DFT results

V_O with H and F added, near the amorphous HfO2/amorphous SiO2 interface, z = 1.2 Å into amorphous HfO2, with z = 0 at interface 1 by HSE06 (remark: one site in one model; a nearby site is lower; a lower state of another sort isn't counted; a lower structure may be missing; not checked against measurements) -> ΔE_b (positive if bound) vs. free H and F atoms, charge +2 in both initial and final states 7.91 eV, E_b (>0 bound, free-atom H and F reference) with E_F at the valence band edge of a-HfO2 7.91 eV, H+F co-passivation binding energy relative to one free atom of each (positive if bound), Fermi level at the center of the amorphous HfO2 bandgap 7.91 eV
regular Si-Si bond with added H and F near the interface of SiO2 on Si0.75Ge0.25(001) strained to Si, within Si0.75Ge0.25, 1.6 Å from interface no. 1 by HSE06 (remark: one site in one model; the passivant doesn't stay bonded at the defect; the defect moves or rebonds away from this site; not checked against measurements) -> ΔE_b (positive if bound) vs. free H and F atoms, charge +2 in both initial and final states 6.80 eV
V_O with H and F added, near the amorphous SiO2/amorphous InGaZnO4 interface, z = 1.2 Å into amorphous InGaZnO4, with z = 0 at interface 2 by HSE06 (remark: one site in one model; includes a wider rearrangement of the stack; a lower structure may be missing; not checked against measurements) -> ΔE_b (positive if bound) vs. free H and F atoms, charge +2 in both initial and final states 8.29 eV, E_b (>0 bound, free-atom H and F reference) with E_F at the valence band edge of a-InGaZnO4 8.29 eV, H+F co-passivation binding energy relative to one free atom of each (positive if bound), Fermi level at the center of the amorphous InGaZnO4 bandgap 8.29 eV